Compound, Space group, Case, Functional, Result
HT-PtTiGe, -, "(010)-oriented surface, 7.7 Å film", DFT-LDA, vacuum work function 4.79 eV
Cu2Pd3Mg, "P-3m1, trigonal", -, DFT (PBEsol), B0 155 GPa
Ni2MgSi2, "I4/mmm, tetragonal", "(100)-oriented surface, 11.4 Å film", HSE06 hybrid DFT, vacuum work function 4.61 eV
LuB2C, "Pbam, orthorhombic", "neutral C-on-B antisite defect (C_{B}) (next to 2 B and 1 C), 32-atom cell", r2SCAN meta-GGA, density of electronic states g(E) within roughly 0.4 eV on either side of the Fermi level 0.177 states/eV per atom